Within DD-r2SCANH, Ba-site Ca in Hf2SrBa2O7 (I4/mmm, No. 139) (1 out of 4) is found to have a calculated maximum bandgap in the neighbourhood of the Fermi energy of 6.348 eV and a calculated energy separation between the highest filled and lowest empty states of 6.348 eV.
Bi-site Ru in bismuth oxyselenide (I4/mmm, No. 139) (3.85% Ru doping) was studied in HSE06 hybrid DFT, where its calculated maximum bandgap in the neighbourhood of the Fermi energy equals 1.327 eV, its calculated energy separation between the highest filled and lowest empty states equals 1.327 eV, its total spin moment per cell equals 5 μ_B and its largest atomic spin magnetic moment equals 3.625 μ_B.
Within r2SCAN+SOC, Si-site Sb (site 5 of 7) in GeSi15 (R3, No. 146) (1 out of 30) is found to have a DOS within ~0.4 eV of EF of 0.179 states/eV per atom.
A (100) slab of Ba4PBiO (I4mm, No. 107) (5.1 Å thick layer) was studied in DFT (PBEsol), where its electron affinity χ equals 1.40 eV.
Within DFT (PBEsol), a (110) film of La4Sc (about 8 Å thick ({100} on the underlying cubic axes), with Gd for the outermost La) is found to have an average nearest-neighbour interatomic distance of 3.299 Å, a z_max − z_min of the atomic positions of 4.791 Å and a nearest-neighbour separation between a substitutional atom and the host film of 3.254 Å.
O-site F (2-fold site) in InWO4 (P2_1/c, No. 14) (1 out of 16) was studied in r2SCAN+D3(BJ)-ATM, where its DOS within ~0.4 eV of EF equals 0.409 states/eV per atom.
In2CuAu9 (P4/mmm, No. 123) was studied in DFT (PBEsol), where its DOS within ~0.4 eV of EF equals 0.324 states/eV per atom.
Within v2-sregTM, RuIrO4 (P2_1/c, No. 14) is found to have a DOS within ~0.4 eV of EF of 0.563 states/eV per atom.
Cu2PbSr3O6 (C2, No. 5) was studied in DFT (PBEsol), where its atomic volume equals 14.3 Å^3/atom.
Within HSE12s, a (110) slab of AlZnCoRh (F-43m, No. 216) (6.2 Å thick layer) (remark: doubtful) is found to have a DOS within ~0.2 eV of EF of 0.333 states/eV per atom and a spin polarisation in the vicinity of the Fermi level of -15.25 %.
Within HSE06 hybrid DFT, GaTlF6 (R-3, No. 148) is found to have a calculated maximum bandgap in the neighbourhood of the Fermi energy of 5.001 eV and a calculated energy separation between the highest filled and lowest empty states of 5.001 eV.
Ru3V5 (Cmmm, No. 65) was studied in TPSS, where its DOS within ~0.4 eV of EF equals 0.954 states/eV per atom.